{"formula": "Ru3V3Nb2", "sg": "Cmmm, No. 65", "xc": "r2SCAN", "remark": "doubtful", "energy of mixing from V5Ru3 and Nb5Ru3 in the Cmmm structure [meV/atom]": 44.64}